Calculated properties

α-cristobalite SiO2(101) with 4.9 single silanols per nm², band of the bend of OH bonded to Si (mixed with the Si-O stretch of OH bonded to Si; motion of the slab's own bonds; 2 modes per cell) at the reacting site before the step O-H* + SiPh(OMe)3 → O-SiPh(OMe)2* + MeOH, 1.6 nm² cell by r2SCAN+rVV10 → relative weight of the specified vibration in the band 60 %
Si-Si bond cleavage in Si(SiH$_{3}$)F$_{2}$-SiH$_{3}$ (a cluster model of silicon) by F⁻ in aqueous solution, no extra explicit H2O, [etchant] = 1 M, associative mechanism by r2SCAN-D4/SMD//B3LYP-D4 (remark: this method missed its lab check; the change with temperature is unreliable; rough, as its top isn't a saddle; with so few waters the barrier may be far off) → lg(k/s⁻¹) per bond from Eyring theory at 80 °C and c(etchant) = 1 mol/L 2.4
CO$_{2}$(ads) → CO(ads) + O(ads) on Ir(211) at an O precoverage of 9.1 nm⁻², slab area 1.09 × 10⁻¹⁴ cm² per cell by harmonic transition-state theory on optB88-vdW//rev-vdW-DF2 (remark: the same calculation in rev-vdW-DF2 missed its lab check on clean surfaces' barriers; the layer has a lower arrangement that the search missed; the layer rearranges into a higher form than its reference, and a lower one may exist; the search may have missed a lower arrangement of the layer) → log10(k$_{1}$/s⁻¹), forward step, T = 200 °C -3.2, log10(k$_{1}$/s⁻¹), forward step, T = 300 °C -0.9, log10(k$_{1}$/s⁻¹), forward step, T = 400 °C 0.7, log10 of the probability of reaction per impinging gas molecule at 300 °C, provided the layer does not block it -12.4
polar Pca2₁ phase of HfO$_{2}$ with 12.5 cat.% Y and compensating vacancies on 3.12% of O sites, biaxially strained (+2%) (111) film, single Hf$_{28}$Y$_{4}$O$_{62}$ SQS, coherent polarization reversal by exchange of the polar and nonpolar spacer layers by HSE06 on r2SCAN+rVV10 geometries (remark: not checked against measurements) → ΔE$_{sw}$ (switching barrier) 32.8 meV per formula unit
one Pt atom on free-standing monolayer 1H-MoS2 with two S vacancies, one in each face and as close as they can be, at 2% biaxial tension by r2SCAN+rVV10 (remark: this method missed its lab check) → E$_{ads}$ at the most favorable site, referenced to the isolated atom, positive for binding 5.75 eV, energy change on moving one Pt atom from the bulk to its most stable site 0.36 eV, energy relative to an adatom on the pristine sheet at its deepest site -2.49 eV
initially bare tetragonal SrTiO3(001), TiO2-ended, after replacing 7.4 O per nm² by S, reaction O(surface) + H2S(g) → S(surface) + H2O(g), periodic surface cell, 1.21 nm² in area by r2SCAN+rVV10 (remark: not checked against measurements; a rebuilt layer, which a real surface needn't reach) → integral reaction energy at this coverage, averaged from zero coverage 0.16 eV, average ΔE of reaction over the coverage range from 5.0 per nm² to the present coverage 0.46 eV
C6H6 adsorbed on Mo/Si-terminated tetragonal MoSi2(110) by r2SCAN+rVV10//rev-vdW-DF2 (remark: the same calculation in rev-vdW-DF2 missed its lab check) → adsorption energy ΔE$_{ads}$ (exothermic negative) -0.81 eV, ΔE$_{form}$ (ref. CH$_{4}$(g) and H$_{2}$(g)) 6.45 eV
the aqueous cleavage of the Si-O bond of Si(OH)2F-OSiH3 (a cluster model of SiO2) by water, 1 further explicit water, in pure water, associative path by ωB97M-V/SMD//B3LYP-D4 (remark: this method missed its lab check; in ωB97M-V/SMD it lies below a neighboring minimum, so is no barrier from that side) → ΔG(TS3, Si–O cleavage) vs. separated reactants at 25 °C 50.4 kJ/mol
zinc-blende GaAs [F-43m], Se on As's site next to a vacancy of As, net spin 1 μB at charge +1 and 0 μB at charge 0 by hybrid DFT (HSE06) (remark: one charge is never the lowest (negative U); such energies were too low in their lab check) → E$_{em}$^vert (e⁻ capture, initial q = +1) 0.60 eV, Franck-Condon photoionization energy for hole release from charge +1 0.75 eV
initially bare ZrN(100), after replacing 4.8 N per nm² by 3 F each, 0.84 nm² cell by r2SCAN+rVV10 (remark: a rebuilt layer, which a real surface needn't reach; its electronic state is in doubt) → mean net atomic charge (Bader) before modification, surface Zr that gains 1 added F neighbors 1.93 e, mean Bader charge of surface Zr bonded to 1 added F, after modification 1.91 e, average backbond length to N before the modification for surface Zr bound to 1 of the added F (intact backbonds only) 2.282 Å, ⟨d(Zr–N)⟩ of the intact back bonds after modification for surface Zr bonded to 1 of the added F atoms 2.269 Å
the aqueous cleavage of the Zr-N bond of ZrF3-NH2 (a cluster model of the oxidised surface of a nitride of Zr) by OH⁻, 3 further explicit waters, etchant at 1 mol/L, hydrolysis by r2SCAN-D4/SMD//B3LYP-D4 (remark: this method missed its lab check; the metal has fewer neighbors than in many solids, so may react far more easily than its film; the metal may hold too few waters; ωB97M-V's barriers on metals are below measured ones) → overall free-energy barrier ΔG‡ (25 °C, largest climb from the reactants or any earlier minimum) 43.0 kJ/mol, lg(k/s⁻¹) per bond from Eyring theory at 25 °C and c(etchant) = 1 mol/L 5.3
m-HfO$_{2}$(001) on a-SiO$_{2}$, O vacancy (charge +2; 5.9 Å into the monoclinic HfO2 from the interface; nearest its centre are O at 2.1 Å, Hf at 2.3 Å and Hf at 2.3 Å) in a stack by PBEsol on HSE06 geometries (remark: atoms' shifts narrowly missed their lab check; one small model of the interface) → defect-induced O 1s BE shift in the initial-state approximation (one atom, 2.6 Å from the defect center) 0.44 eV, defect-induced O 1s BE shift in the initial-state approximation (one atom, 2.7 Å from the defect center) 0.51 eV, defect-induced O 1s BE shift in the initial-state approximation (one atom, 2.8 Å from the defect center) 0.48 eV, defect-induced ΔE$_{B}$(O 1s) (initial state, averaged over 2 atoms 2.9 Å from the defect center) 0.42 eV, defect-induced O 1s BE shift in the initial-state approximation (one atom, 3.0 Å from the defect center) 0.41 eV, defect-induced O 1s BE shift in the initial-state approximation (one atom, 3.4 Å from the defect center) 0.33 eV
ordered Hf$_{0.5}$Zr$_{0.5}$O$_{2}$ [Pc], substitutional chromium impurity at the hafnium site, polar orthorhombic phase, Hf and Zr in alternate (001) planes, charge -1, spin 3/2, about C1 symmetry, nucleus: Zr with 7 O at 2.04 to 2.27 Å, 3.36 Å from the atom with the most spin by DD-PBE0 on HSE06 geometries (remark: hardly checked against measurements for such a metal; the isotropic part lacks core polarization) → ⁹¹Zr dipolar hyperfine term T (A∥ = a$_{iso}$ + 2T) -0.29 MHz
ligand exchange in water ([Fe(C$_{2}$H$_{3}$O$_{2}$)(H$_{2}$O)$_{5}$]⁺ + C$_{2}$H$_{3}$O$_{2}$⁻ ⇄ [Fe(C$_{2}$H$_{3}$O$_{2}$)$_{2}$(H$_{2}$O)$_{4}$] + H$_{2}$O), ligand, in any protonation state: acetate by ωB97M-V/SMD//B3LYP-D4 with 12 explicit outer waters (remark: this method missed its lab check; the method's mean absolute error on like measurements is 2.5 log units) → log stability constant (log₁₀ K) at 25 °C -0.4, Δ$_{r}$G⦵(25 °C) 2.4 kJ/mol
amorphous gallium-zinc oxide (1:1 Ga:Zn), O atom (bonded to 2 Ga and 1 Zn at 1.84 to 2.07 Å), quenched structure 4, no defects by r2SCAN with semicore states (remark: such values missed their lab check; a learned potential made the glass) → ¹⁷O C_Q 5.76 MHz
clean Cu(111), Ge atom (in GeH3; bonded to 3 H, and to 3 Cu of the surface) of the adsorbed product of the step GeH4 → GeH3* + H*, areal coverage of 1.14 per square nanometer by RPBE ΔSCF on r2SCAN+rVV10 geometries (remark: not checked against measurements; a 3p hole stands in for the 3d one; the product may have lower forms) → shift in Ge 3d5/2 core ionisation energy (binding energy plus adsorbate-free surface work function) relative to germanium attached to 4 H in GeH$_{4}$ gas -2.82 eV
Si$_{2}$H$_{6}$(ads) → SiH$_{3}$SiH$_{2}$(ads) + H(ads) on Si-terminated CoSi$_{2}$(111) at an EtCp precoverage of 3.4 nm⁻², slab area 1.49 × 10⁻¹⁴ cm² per cell by optB88-vdW//rev-vdW-DF2 (remark: the same calculation in rev-vdW-DF2 missed its lab check on clean surfaces' barriers; the layer has a lower arrangement that the search missed; the barrier may be too high, as the path starts above the reactants' lowest state; a lower path may have been missed) → energy barrier for the surface reaction from the adsorbed initial state 2.58 eV, transition-state energy relative to the gas-phase reactant 2.07 eV
oxygen vacancy in amorphous In–Ga–Zn–O (In:Ga:Zn = 1:4:1), 174-atom supercell, sample 2, E$_{F}$ at the CBM, referenced to ½O$_{2}$ by HISS (remark: a learned potential made the glass; not checked against measurements) → formation energy at the most stable site in charge state +2 3.70 eV
one N atom replacing one O atom in amorphous In-Ga-Zn oxide (In:Ga:Zn atomic ratio 1:1:2), where the removed O had bonds to Zn (1.98 and 2.13 Å) and In (2.11 and 2.21 Å) by HSE06 (relaxed in HSE06) (remark: a learned potential made the glass; not checked against measurements, and a related check on crystals missed; one site in one model) → O vacancy filling energy relative to ½N$_{2}$ (q = +2 empty, q = -1 filled, E$_{F}$ at the CBM, negative if exothermic) -0.34 eV
SrO-terminated SrMoO$_{3}$(001) top electrode / P4mm BaTiO$_{3}$(001) / SrO-terminated SrRuO$_{3}$(001) bottom electrode stack in short circuit, 17 cation planes thick, ending in TiO2, cubic perovskite SrRuO3 and cubic perovskite SrMoO3 strained to fit the film, abrupt single-domain model, polarized away from the top interface by LDA on r2SCAN+rVV10 geometries (remark: not checked against measurements; sensitive to the k-mesh; sensitive to spin; a band edge is near the Fermi level in r2SCAN+rVV10, so carriers may spill into the film) → internal electric field along the film normal (positive along the polarization) -0.8 MV/cm
cubic NTi [Fm-3m], P bound to the N vacancy by RPBE on rescaled r2SCAN geometries (remark: not checked against measurements; the small cell strains the interstitial, raising its energy) → log10 of the vacancy concentration per host atom required to trap 50% of the P at 100 °C -83.5, log10 of the vacancy concentration per host atom required to trap 50% of the P at 400 °C -45.9, log10 of the vacancy concentration per host atom required to trap 50% of the P at 800 °C -28.5
tetragonal N$_{5}$Ta$_{4}$ [I4/m], In impurity, element-rich limits at μ$_{i}$ = μ$_{i}$(pure element) or where a vacancy formation energy reaches zero, other compounds neglected by DFT (r2SCAN) (remark: not checked against measurements; this route is in doubt) → equilibrium E$_{a}$ for interstitial diffusion from the ground-state site, Ta-rich 4.95 eV, equilibrium E$_{a}$ for interstitial diffusion from the ground-state site, N-rich 6.61 eV
H-covered AlN(0001), reaction GaCl(g) + H* → GaHCl* (insertion in a surface bond) at a surface Al atom, H on three top atoms in four, 1.00 nm² cell by ωB97M-V//r2SCAN+rVV10 (remark: not checked against measurements; a lower path may exist; other bonds change too) → E$_{a}$ from the start of the path 2.84 eV, transition-state energy relative to the separated reactants 0.30 eV, barrier for the reverse reaction 2.57 eV
reaction Ru(Me-amd)2(CO)2* → Ru(Me-amd)2(CO)* + CO* on Al-terminated RuAl(100) precovered with 1.9 CH3CH(CH2)CH3 per nm², 1.61 nm² cell, Me-amd: N,N'-dimethylacetamidinate by r2SCAN+rVV10//rev-vdW-DF2 (remark: the same calculation in rev-vdW-DF2 missed its lab check on clean surfaces' barriers; the saddle has no imaginary mode on a rigid slab; DFT didn't follow the whole path; it binds differently on the clean surface) → difference in gas-referenced transition-state energy between the covered and clean surfaces (covered − clean) -0.81 eV